Simulation summary

* cassiterite (stannic oxide), substitutional Al on the Sn site paired with substitutional Al on the Sn site, charge 0, spin 1, about C1 symmetry, nucleus: Sn with 6 O at 2.05 to 2.21 Å, 2.21 Å from the atom with the most spin: r2SCAN on HSE06 geometries (remark: the isotropic part lacks core polarization) isotropic ¹¹⁹Sn hyperfine coupling a 91.1 MHz, axial ¹¹⁹Sn hyperfine coupling b (A∥ = a + 2b) 3.74 MHz